formula	case	functional	remark	segregation energy from the same defect in bulk CuAl2 (negative if bound) [eV]
diffusion of the pair of substitutional Cl and a vacancy on Al sites along the (211) twin boundary in θ-CuAl2	-	GGA-PBEsol	not checked against measurements	-0.55
diffusion of the interstitial O along the coincidence interface of Al-terminated θ-CuAl2(001) with N-terminated WC-type TaN(0001)	matched at 3:15 surface cells, rotated by 15°, TaN strained by 0.1% and -3.7%	RPBE	the same calculation in r2SCAN missed its lab check; an idealized interface	-0.77